First-principles data

Q: What does r2SCAN+rVV10 give for Cd1 In1 P1 S1 (space group R3m)?
A: The a-axis CTE at 300 K is 4.5 ppm/°C, the coefficient of linear thermal expansion (CLTE) parallel to b at 300 K is 4.5 ppm/°C and the linear thermal expansion coefficient along the c axis at 300 K is 4.2 ppm/°C.

Task: estimate the r2SCAN+rVV10 result for 1T-PtS2 (space group P-3m1).
Answer: a-axis CTE at 300 K 2.7 ppm/°C, coefficient of linear thermal expansion (CLTE) parallel to b at 300 K 2.7 ppm/°C and linear thermal expansion coefficient along the c axis at 300 K 28.0 ppm/°C
As measured, it has a linear thermal expansion coefficient of 2.3 10⁻⁶/K (Cd(OH)2 type, powder, along a, 293 to 835 K, high-temperature X-ray diffraction) and a linear thermal expansion coefficient of 37 10⁻⁶/K (Cd(OH)2 type, powder, along c, 293 to 523 K, high-temperature X-ray diffraction).